Cu₂In₃TlCl₄Br₄ [Amm2]
functional: PET-OMAD-S (machine-learned potential)
remark: doubtful: the cell and its end members may not have kept one structure
mixing enthalpy with respect to I4/mmm Tl₂CuCl₂Br₂ and I4/mmm In₂CuCl₂Br₂: -1.417 meV atom⁻¹